Computed values

Q: What does MS-PBEl give for Nb substituting for Sn in SnSi2Ge3 [P21] (1 in 4) (remark: doubtful: it includes the strain energy of another functional's geometry)?
A: The substitution energy is 2.59 eV.

Q: What does r²SCAN give for Ag substituting for Pt in Ir2Pt [P-3m1] (1 in 9)?
A: The substitution energy is 0.72 eV.

Q: What does LDA give for cadmium substituting for indium (next to 4 P) in trigonal In3Ga3P2As4 [P3m1, No. 156] (substitution level 1/9) (remark: doubtful: it includes the strain energy of another functional's geometry)?
A: The substitution energy is 0.89 eV.

Q: What does r2SCAN+rVV10 give for lead substituting for antimony in hexagonal LaAuSb [P63/mmc, No. 194] (substitution level 1/12) (remark: doubtful)?
A: The substitution energy is 1.02 eV.

Task: estimate the r²SCAN result for silicon substituting for germanium in orthorhombic Ta2Ge [Pnma, No. 62] (substitution level 1/8).
Answer: substitution energy -0.61 eV

Task: estimate the r2SCAN+rVV10 result for copper substituting for hafnium (6-fold site) in tetragonal Hf3Si2 [P4/mbm, No. 127] (substitution level 1/18) (remark: doubtful: it includes the strain energy of another functional's geometry).
Answer: substitution energy 3.17 eV

Q: What does r2SCAN+rVV10 give for hydrogen substituting for oxygen (site 2 of 4) in orthorhombic Ba4Ti3O10 [Fmm2, No. 42] (substitution level 1/20) (remark: doubtful: it includes the strain energy of another functional's geometry)?
A: The substitution energy is 4.54 eV.

Q: What does PET-MAD-S 1.6 (machine-learned potential) give for tin substituting for indium in trigonal Hf3Rh2In3 [P31m, No. 157] (substitution level 1/18)?
A: The substitution energy is 0.11 eV.

Q: What does PET-OMat-S (machine-learned potential) give for phosphorus substituting for tellurium (site 2 of 4) in monoclinic WMoS2Te2 [Pm, No. 6] (substitution level 1/8) (remark: doubtful: it includes the strain energy of another functional's geometry)?
A: The substitution energy is 0.36 eV.

Q: What does r2SCAN+rVV10 give for gallium substituting for cadmium in orthorhombic Cd2Zn2SSe3 [Amm2, No. 38] (substitution level 1/8)?
A: The substitution energy is 1.20 eV.

Q: What does PBEsol give for carbon substituting for nitrogen (site 5 of 6) in monoclinic TaMo7N8 [Cm, No. 8] (substitution level 1/16)?
A: The substitution energy is 1.09 eV.

Q: What does r2SCAN+D4 give for carbon substituting for phosphorus (site 1 of 2) in monoclinic La4SbP2Se [P2/m, No. 10] (substitution level 1/8)?
A: The substitution energy is 4.00 eV.

Q: What does r2SCAN+SOC give for tin substituting for indium (site 2 of 3) in tetragonal ordered CuIn1.5Ga0.5 [P-4m2, No. 115] (substitution level 1/12)?
A: The substitution energy is 0.14 eV.

Q: What does HSE06 give for arsenic substituting for germanium in tetragonal BaIn4Ge2 [P42/mnm, No. 136] (substitution level 1/8) (remark: doubtful)?
A: The substitution energy is -0.37 eV.

Task: estimate the PET-OMat-S (machine-learned potential) result for tin substituting for aluminum in cubic WAl12 [Im-3, No. 204] (substitution level 1/24).
Answer: substitution energy 0.64 eV

Q: What does PBEsol give for Sn substituting for Al in WFe4Al [F-43m] (1 in 4)?
A: The substitution energy is 1.10 eV.

Task: estimate the HSE06 result for titanium substituting for hafnium (site 1 of 2) in trigonal Hf2TaNb3N6 [P3m1, No. 156] (substitution level 1/8).
Answer: substitution energy -0.26 eV

Task: estimate the MS1 result for mercury substituting for cadmium (site 1 of 4) in triclinic Mg3Cd4Se2Te5 [P1, No. 1] (substitution level 1/8) (remark: doubtful: it includes the strain energy of another functional's geometry).
Answer: substitution energy 0.49 eV

Q: What does PBEsol give for cadmium substituting for indium (site 2 of 4) in monoclinic In4AlPSb4 [Cm, No. 8] (substitution level 1/12) (remark: doubtful)?
A: The substitution energy is 0.36 eV.

Task: estimate the PBEsol result for oxygen substituting for sulfur in orthorhombic Ag2CdSnS2Se2 [Fmm2, No. 42] (substitution level 1/8).
Answer: substitution energy -0.46 eV

Task: estimate the HSE06 result for tin substituting for bismuth (site 2 of 3) in orthorhombic AgBi3O4Br2 [Amm2, No. 38] (substitution level 1/9).
Answer: substitution energy 0.54 eV

Task: estimate the HSE06 result for osmium substituting for iron in tetragonal FeAl3 [P42/mnm, No. 136] (substitution level 1/8).
Answer: substitution energy -1.85 eV

Q: What does PBEsol give for Pb substituting for In (site 1 of 3) in Cu4In3AlSe8 [P1] (1 in 6)?
A: The substitution energy is 1.05 eV.

Task: estimate the r²SCAN result for germanium substituting for platinum in L1₁-ordered PtCu (substitution level 1/16) (remark: doubtful).
Answer: substitution energy 0.49 eV